Simulation summary

Crystal, Symmetry, Functional, Average nearest-neighbor distance around Cl (CN = 4) [Å]
Hg₂Tl₄Cl₃F, "C222, No. 21", r2SCAN, 2.987
Li₂MgBrCl₃, "Amm2, No. 38", r2SCAN, 2.568